DFT results

DFT-r2SCAN predicts that a vacant Ga site adjacent to B replacing Ga in GaAs (gallium(III) arsenide) (charge -3, atom: As with 1 B at 2.13 Å and 2 Ga at 2.45 to 2.46 Å, 2.1 Å from the defect) has a ground-state q_Bader(As) of -0.39 e and a change in As Bader charge relative to the perfect crystal of 0.28 e. DFT-r2SCAN predicts that a Ga antisite on the As site in CuAu-I ordered InGaAs2 (In and Ga in alternate (001) planes (the real alloy is mostly random), charge 0, atom: As with 2 Ga at 2.50 to 2.51 Å and 2 In at 2.68 to 2.74 Å, 3.9 Å from the defect) has a ground-state q_Bader(As) of -0.66 e and a change in As Bader charge relative to the perfect crystal of 0.03 e. DFT-r2SCAN predicts that As substituting for C at the (111) coherent twin boundary in cubic SiC (carborundum) (F-43m) (ortho-twin, in the +1 charge state) has a Bader charge of As at the site nearest the fault plane of -2.02 e, a d_NN(As), site closest to fault plane of 2.193 Å, a Bader charge of As far from the fault of -2.02 e and a shortest bond length of As in the bulk-like region away from the fault of 2.192 Å. DFT-r2SCAN predicts that substitutional As adjacent to substitutional As in Ge (germanium) (at the measured lattice, charge 0, atom: As with 3 Ge at 2.42 Å, part of the defect) has a ground-state q_Bader(As) of -0.40 e. DFT-r2SCAN gives As substituting for Cu at the (111) coherent twin boundary in cubic Cu (copper) (Fm-3m) a Bader charge of As at the site nearest the fault plane of -0.38 e, a d_NN(As), site closest to fault plane of 2.561 Å, a Bader charge of As far from the fault of -0.37 e, a shortest bond length of As in the bulk-like region away from the fault of 2.56 Å and a relaxation volume Ω_rel in the bulk-like region distant from the fault of 5.1 Å³. r2SCAN on r2SCAN+rVV10 geometries predicts that an As atom (bonded to 3 Ru of the surface) of reacted AsH3 (split into As (on Ru) and 3 × H (on Ru)) on bare (0001)-oriented ruthenium surface (adsorbate coverage of 0.99 per nm²) (remark: other products may be lower) has a ground-state partial charge on As from Bader analysis of 0.01 e, a Bader charge on core-ionised As, counting the hole's positive charge of -0.28 e and a screening electrons gained by the adsorbate with the core hole (Bader count, which overstates charge transfer) of 1.29. DFT-r2SCAN gives a vacant As site in AlAs (aluminium arsenide) (charge +1, atom: As with 4 Al at 2.45 to 2.49 Å, 4.0 Å from the defect) (remark: the vacancy's electrons may be shared out unevenly) a ground-state q_Bader(As) of -1.97 e and a change in As Bader charge relative to the perfect crystal of 0.02 e. r2SCAN (VASP) gives As substituting for In at the (111) coherent twin boundary in cubic InP (indium(III) phosphide) (F-43m) (ortho-twin, in the 0 charge state) a Bader charge of As at the site nearest the fault plane of 0.4 e, a distance from As on the site closest to the fault plane to its nearest P neighbor of 2.544 Å, a distance of the As atom from its nominal position when occupying the site nearest the fault plane of 0.00 Å, a Bader charge of As far from the fault of 0.4 e, a minimum As–P distance far from the fault plane of 2.549 Å and an off-center displacement of As far from the fault of 0.00 Å. DFT-r2SCAN predicts that N replacing O adjacent to As replacing Si in quartz (silicon dioxide) (P3_221) (charge 0, atom: As with 1 N at 1.66 Å and 3 O at 1.72 to 1.73 Å, part of the defect) has a ground-state q_Bader(As) of 2.61 e. DFT-r2SCAN predicts that As_In at the (10-10) IDB* inversion domain boundary in hexagonal InN (indium(III) nitride) (P6_3mc) (net charge 0 e) has a Bader charge of As at the site nearest the fault plane of 2.11 e, a d_NN(As), site closest to fault plane of 1.853 Å, a Bader charge of As far from the fault of 2.11 e, a shortest bond length of As in the bulk-like region away from the fault of 1.859 Å and a relaxation volume Ω_rel in the bulk-like region distant from the fault of -4.0 Å³. r2SCAN (VASP) predicts that As on Si's site at the extrinsic stacking fault on (111) in Si (Fd-3m) (charge +1) has a Bader charge of As at the site nearest the fault plane of -1.1 e, a distance from As on the site closest to the fault plane to its nearest Si neighbor of 2.415 Å, a distance of the As atom from its nominal position when occupying the site nearest the fault plane of 0.01 Å, a Bader charge of As far from the fault of -1.1 e, a minimum As–Si distance far from the fault plane of 2.423 Å and an off-center displacement of As far from the fault of 0.00 Å. r2SCAN on r2SCAN+rVV10 geometries predicts that an As atom (bonded to 3 Ir of the surface) of reacted AsH3 (split into As (on Ir) and 3 × H (on Ir)) on bare (111)-oriented iridium surface (adsorbate coverage of 0.98 per nm²) (remark: other products may be lower) has a ground-state partial charge on As from Bader analysis of 0.33 e, a Bader charge on core-ionised As, counting the hole's positive charge of -0.02 e and a screening electrons gained by the adsorbate with the core hole (Bader count, which overstates charge transfer) of 1.35. DFT-r2SCAN gives As_N at the (111) intrinsic stacking fault in cubic BN (boron nitride) (F-43m) (net charge 0 e) a Bader charge of As at the site nearest the fault plane of -1.00 e, a d_NN(As), site closest to fault plane of 1.822 Å, a Bader charge of As far from the fault of -1.06 e, a shortest bond length of As in the bulk-like region away from the fault of 1.816 Å and a relaxation volume Ω_rel in the bulk-like region distant from the fault of 13.5 Å³. DFT-r2SCAN gives As_Ga at the (10-10) IDB* inversion domain boundary in hexagonal GaN (gallium(III) nitride) (P6_3mc) (net charge 0 e) a Bader charge of As at the site nearest the fault plane of 1.32 e, a d_NN(As), site closest to fault plane of 1.912 Å, a Bader charge of As far from the fault of 1.34 e, a shortest bond length of As in the bulk-like region away from the fault of 1.935 Å and a relaxation volume Ω_rel in the bulk-like region distant from the fault of 6.0 Å³. r2SCAN on r2SCAN+rVV10 geometries gives an As atom (in AsH; bonded to H, and to 2 Ru and Al of the surface) of reacted AsH3 (split into AsH (on Al and Ru) and 2 × H (on Ru)) on pristine RuAl (110) facet (adsorbate coverage of 1.00 per nm²) (remark: other products may be lower) a ground-state partial charge on As from Bader analysis of 0.01 e, a Bader charge on core-ionised As, counting the hole's positive charge of -0.26 e and a screening electrons gained by the adsorbate with the core hole (Bader count, which overstates charge transfer) of 1.08. r2SCAN on r2SCAN+rVV10 geometries gives an As atom (bonded to 3 C) of gaseous triethylarsine (AsEt3) (in the isolated-molecule limit) a ground-state partial charge on As from Bader analysis of 0.76 e and a Bader charge on core-ionised As, counting the hole's positive charge of 0.55 e. r2SCAN on r2SCAN+rVV10 geometries predicts that an As atom (bonded to 3 H, and to Rh of the surface) of intact adsorbed AsH3 on bare (111)-oriented rhodium surface (adsorbate coverage of 1.01 per nm²) (remark: at best metastable, as a reacted form is lower) has a ground-state partial charge on As from Bader analysis of 0.88 e, a Bader charge on core-ionised As, counting the hole's positive charge of 0.52 e and a screening electrons gained by the adsorbate with the core hole (Bader count, which overstates charge transfer) of 0.76. DFT-r2SCAN gives As replacing N in β-trisilicon tetranitride (charge +2, on the N site with 3 Si at 1.73 Å, atom: As with 1 N at 2.05 Å and 3 Si at 2.24 Å, part of the defect) a ground-state q_Bader(As) of -0.86 e.